HfMo3 (Immm) was studied in r²SCAN, where its field gradient Vzz (Hf) equals 3.50 ×10²¹ V/m², its field gradient's asymmetry (Hf) equals 0.25, its quadrupole coupling size (Hf) equals 285 MHz and its highest NQR line (Hf) equals 60.7 MHz. Within r2SCAN shifted to the HSE06 gap, hexagonal HgPa2F9 (P6/mmm) is found to have a refractive index at 589 nm (across c) of 1.76 and a refractive index at 589 nm (along c) of 1.79.